Computed values

Zr2MoB6 [P6/mmm], (10-10) surface, 4.6 Å film
functional: HSE06
D(E) averaged from about 0.2 eV below to about 0.2 eV above E$_F$: 0.302 states/eV per atom

stannite-type Cu$_2$ZnSnS$_4$, $\mathrm{Zr_{Zn}}$, sublattice concentration 1/4
functional: r2SCAN
lattice parameter a: 5.501 Å
unit cell dimension c: 10.81 Å
mean dopant–neighbour distance over the 4 closest atoms: 2.429 Å
relative change in volume per atom: 3.270 %

L21 TiCu$_2$Al, $\mathrm{Zr_{Ti}}$, sublattice concentration 1/8
functional: HSE06
substitution energy E$_{sub}$: -0.25 eV

RbK3Cu2As2 [Pm, no. 6], zinc atom occupying a copper lattice site (Zn_Cu), 1 in 8
functional: r2SCAN
remark: doubtful
substitution energy E$_{sub}$: 0.48 eV

K$_4$Ag$_3$AuC$_8$ [Fmmm]
functional: r2SCAN
hole eff. mass (directional harmonic avg.): 1.924 m_e
mixing energy relative to KAgC$_2$ and KAuC$_2$ in the P42/mmc structure: -0.468 meV/atom

(110)-oriented AuNiSb surface [F-43m], film thickness 8.5 Å
functional: r2SCAN+rVV10
surface energy γ: 1.17 J m-2

OsBiSe [P21/c], (010) surface, 6.4 Å film
functional: TPSS
calculated direct gap E$_g$,dir: 0.245 eV

(111)-oriented Ti$_6$CSb$_2$ surface [Fm-3m], film thickness 4.8 Å
functional: r2SCAN
D(E) averaged from about 0.2 eV below to about 0.2 eV above E$_F$: 1.133 states/eV per atom

TiMo6Co [C2/m], neutral Mo vacancy (next to 3 Co, 10 Mo and 1 Ti), 24-atom cell
functional: r2SCAN
remark: doubtful: the average over energy may be far from the value at the Fermi level itself, and can even change the other way
D(E) averaged from about 0.4 eV below to about 0.4 eV above E$_F$: 0.766 states/eV per atom

Ba$_6$Au$_3$Cu$_9$Zn$_2$As$_{10}$ [C2], near configuration
functional: PBEsol
remark: doubtful
binding energy E$_b$ of the defect pair (negative for attraction): -0.037 eV

(100)-oriented La$_2$TaN$_3$O surface [Immm], film thickness 4.0 Å
functional: r2SCAN
calculated direct gap E$_g$,dir: 1.667 eV

Fr$_3$MnO$_4$ [Imm2], $\mathrm{S_{O}}$ (6-fold site), sublattice concentration 1/16
functional: PBEsol
calculated energy of the lowest unoccupied state relative to the highest occupied state: 0.758 eV

LiScPdSn [F-43m]
functional: PBEsol
V/N: 16.7 Å^3/atom

InCr$_3$VTe$_8$ [R3m], neutral $\mathrm{Va_{Te}}$ (next to 2 Cr, 1 In and 1 V), supercell size: 26 atoms
functional: PBEsol
D(E) averaged from about 0.4 eV below to about 0.4 eV above E$_F$: 0.401 states/eV per atom
spin polarization near the Fermi level: 69.99 %
M$_{tot}$ per cell: 19.98 μB
maximum atom-resolved spin moment: 3.100 μB

(100)-oriented MnCo surface [Pmma], film thickness 9.7 Å
functional: LDA (VWN)
remark: doubtful: it includes the strain energy of another functional's geometry
surface energy γ: 3.49 J m-2

(100)-oriented V$_3$Mo$_3$Al surface [P-1], film thickness 10.2 Å
functional: r2SCAN
vacuum work function: 4.33 eV

Nb$_2$WMoC$_4$ [P3m1]
functional: r2SCAN
calculated band gap: 0.00 eV

(11-20)-oriented Fe$_3$Ga$_2$ surface [R-3m], film thickness 6.1 Å
functional: vdW-DF-cx
vacuum work function: 4.52 eV

RaMg$_2$S$_3$ [Immm]
functional: PBEsol
hole eff. mass (directional harmonic avg.): 0.466 m_e
G$_{VRH}$: 31.87 GPa
modulus of elasticity (Hill average): 80.65 GPa
Poisson's ratio (Voigt–Reuss–Hill average): 0.265
longitudinal wave velocity of the polycrystalline aggregate: 4.759 km s⁻¹

WMoO$_6$ [Pm]
functional: r2SCAN+rVV10
V/N: 12.3 Å^3/atom

(100)-oriented In$_4$GeS$_3$ surface [I4/mmm], film thickness 5.6 Å
functional: BEEF-vdW
remark: doubtful
D(E) averaged from about 0.2 eV below to about 0.2 eV above E$_F$: 0.253 states/eV per atom

(110)-oriented Mn$_5$Fe$_2$Ni$_3$ surface [P4/mmm], film thickness 4.0 Å
functional: PBEsol+DMFT
max. long-lived d moment (PM state): 3.853 μB
largest equal-time local magnetic moment of any d shell: 3.945 μB

(110)-oriented Rh$_2$CoAl surface [Fm-3m], film thickness 8.3 Å
functional: PBEsol
vacuum work function: 4.92 eV

LaYRuCu, (110) film, about 7 Å thick, with Ag for the outermost Cu
functional: HSE06
D(E) averaged from about 0.2 eV below to about 0.2 eV above E$_F$: 0.642 states/eV per atom